{"formula": "isolated Mo adatom on Cu(100) with 25% Au in the top layer", "xc": "r²SCAN+rVV10", "remark": "the adatom is metastable, as it's lower once it enters or rearranges the surface; the added element's arrangement is assumed", "distance to the nearest Cu atom (at its lowest site) [Å]": 2.56, "height above the clean surface's outermost atom (at its lowest site) [Å]": 1.78, "Bader charge (at its lowest site) [e]": 0.47, "magnitude of its Hirshfeld spin moment (at its lowest site) [μB]": 4.08}